r²SCAN run on elemental silicon (Si) in Fd-3m, cubic, oxygen replacing silicon at the Shockley partial of 90° character, Burgers vector 1/6⟨112⟩, line along ⟨110⟩, glide plane (111), core structure: glide set, with the single-period reconstruction, one defect per 15.4 Å of line finished: distance from O to its nearest atom (in the bulk, charge 0) = 1.69 Å, Löwdin charge of O (in the bulk, charge 0) = -0.78 e, relaxation volume (in the bulk, charge 0) = -13.0 Å³